First-principles data

When the reaction C3H4F3S* + H* → CF3C2H4SH at a full inhibitor layer of CF3C2H4SH (bound by CF3C2H4SH + OH* → C3H4SF3* + H2O; 2.7 per nm²) on amorphous Al₂O₃ with 7.2 OH/nm² (1.11 nm² supercell) is calculated with transition-state theory on r2SCAN+rVV10 (remark: this method missed its lab check on layers' densities and losses; one patch of a glass that a learned potential made; the slab has a lower form), the Arrhenius activation energy for the forward reaction (250 °C) is 0.14 eV, the base-10 logarithm of the forward frequency factor in s⁻¹ at 250 °C is 13.0, the log10 of the forward rate coefficient in s⁻¹ at 250 °C is 11.6, the −k_B d ln k_des/d(1/T) of the gaseous product at 250 °C is 0.84 eV, the lg(A/s⁻¹), desorption of the gaseous product, T = 250 °C is 18.5 and the log10 of the rate coefficient for desorption of the gaseous product in s⁻¹ at 250 °C is 10.4.